Task: estimate the r2SCAN result for Hf-site Nb ($\mathrm{Nb_{Hf}}$) in ordered Hf$_{0.5}$Ti$_{0.5}$Si in P2$_1$/m (1-in-8 replacement) (remark: doubtful: it includes the strain energy of another functional's geometry).
Answer: substitutional energy 0.34 eV

Q: What does TPSS give for C-site N ($\mathrm{N_{C}}$) in 211 MAX phase Zr$_2$AlC (1-in-8 replacement) (remark: doubtful: it includes the strain energy of another functional's geometry)?
A: The substitutional energy is -1.86 eV.